DFT results

Formula; Case; Method; Remark; Result
B-substituted Al0.67Sc0.33N in the layered hexagonal phase, kept flat, with B at 8.33% cation-site occupancy; on a wurtzite-phase (0001) template at +2% epitaxial strain, single quasirandom Al28Sc16B4N48 supercell; DFT (r2SCAN); the same calculation in HSE06 missed its lab check; calculated energy gap (counting any defect levels) 1.8 eV
a-HfO2 (6.7 OH/nm²); "(cyclopentadienyl)tris(dimethylamido)hafnium adsorbed on a full inhibitor layer of hexafluoroacetylacetone (enol) (bound by Hhfac + OH* → C5HO2F6* + H2O; 2.5 per nm²), lateral cell area: 1.19 nm²"; HSE06-D3(BJ)//r2SCAN+rVV10; "not checked against measurements; one patch of a glass that a learned potential made"; ΔE_ads for the molecularly adsorbed state (negative = stable) -0.61 eV
2H-MoS2 (P63/mmc) with As on 6.25% of the S sites (2.3×10²¹ cm⁻³); bulk layered crystal, periodic array of neutral dopants, at the undoped r2SCAN+rVV10 lattice, no spin-orbit coupling; LAK on r2SCAN+rVV10 geometries; "not checked against measurements; the band is ill-defined at some k-points"; "band-unfolding weight on the Fermi surface 59 %; As-derived fraction of the band at the Fermi level E_F 9.7 %; host band weight on the substitution site before doping (at the Fermi surface) 2.3 %"
Ga vacancy near the interface of Al2O3 on GaN(0001); 3.4 Å into GaN from interface 1, Ga-polarity (0001) face of GaN touching Al2O3, 4 bonds to N; TASK; "one site in one model; the defect moves or rebonds away from this site; includes a wider rearrangement of the stack; not converged with the cell's size; the same calculation in HSE06 missed its lab check"; "effective correlation energy U (negative for negative-U behavior), charge state +3 1.08 eV; effective correlation energy U (negative for negative-U behavior), charge state +2 1.57 eV; effective correlation energy U (negative for negative-U behavior), charge state +1 -2.01 eV"
a-SiO2 (4.1 OH/nm²); "Si atom (in H8NSi3; bonded to 3 H and N; one of 2 alike) of the adsorbed product of the step O-H* + SiH3(NSi2H6) → O-SiH2(NSi2H6)* + H2, coverage 0.69 × 10¹⁴ cm⁻²"; r2SCAN ΔSCF on r2SCAN+rVV10 geometries; "not checked against measurements; one small patch, and a learned potential made the glass; the surface is metastable, as it has a lower form; the product may have lower forms"; "ΔE_B(Si 2p3/2) relative to gaseous SiH3(NSi2H6) (reference Si bound to 3 H and N) -0.51 eV; initial-state part of the Si 2p3/2 shift (relative to Si bonded to 3 H and N in gaseous SiH3(NSi2H6)) 0.24 eV; final-state (screening) part of the Si 2p3/2 shift (relative to Si bonded to 3 H and N in gaseous SiH3(NSi2H6)) -0.75 eV"
Si; complex formed by Al at a substitutional site and Au at a substitutional site (AlSi–AuSi), charge +1, spin 1/2, about Cs symmetry, nucleus: Si with 4 Si at 2.35 to 2.36 Å, 3.77 Å from the atom with the most spin; hybrid DFT (HSE06); -; "net unpaired spin inside the atomic Voronoi polyhedron 0.021 electrons; PAW-sphere s spin population of the atom 0.001 electrons; p-projected spin magnetization within the atom's PAW sphere 0.009 electrons; d-orbital spin population in the atom's PAW sphere 0.001 electrons"
H2 adsorbed on bare Ru(0001); coverage 0.99 per nm², intact; rev-vdW-DF2; "partly dissociated, with a bond stretched by over 18%; at best metastable, as a reacted form is lower in r2SCAN+rVV10"; shortest bond from adsorbate H to surface Ru 1.74 Å
H/Ge(110) surface, H-covered everywhere but the reaction site; "reaction SiCl2(g) → SiCl2* (addition to dangling bonds; the Si atom bridges the two sites) at two bonded surface atoms (bare Ge and bare Ge), 1.36 nm² slab cell"; r2SCAN+rVV10; -; change in the product's energy relative to the separated reactants on including ZPE 0.07 eV
gas-phase reaction InH2(NEtMe) → InH + HNEtMe; -; transition-state theory on PBE0-D3(BJ); not checked against measurements; "log10 k∞ (s⁻¹) at 200 °C -7.0; log10 k∞ (s⁻¹) at 300 °C -3.4; log10 k∞ (s⁻¹) at 400 °C -0.9"
o-Hf0.5Zr0.5O2 (Pca2₁, polar); (101) film, +1% biaxial strain, one Hf16Zr16O64 SQS; r2SCAN+rVV10; -; "density 8.180 g cm⁻³; effective phonon frequency of the polar modes 300 cm^-1"
N_O in amorphous In-Ga-Zn-O (In:Ga:Zn = 10:1:1); charge -1, as a nitride ion, with N bonded to In at 2.05 Å, In at 2.09 Å, In at 2.14 Å, In at 2.32 Å; DFT (r2SCAN); a learned potential made the glass; "harmonic wavenumber of the highest localised defect vibration (host immobilised) 709 cm^-1; Bader charge of that N -1.52 e"
HNMe2 adsorbed on bare rutile SnO2(110); 0.78 intact molecules per nm²; RPBE-D3//r2SCAN+rVV10; depends on the slab's thickness; E_ad (negative values indicate attraction to the surface) -1.95 eV